Calculated properties

- TiTa₄S₁₀ [P1̄, #2]: DFT-r2SCAN E_f -1.25 eV/atom
- AgZn₂Al [Pmm2, #25]: DFT-r2SCAN E_f 0.01 eV/atom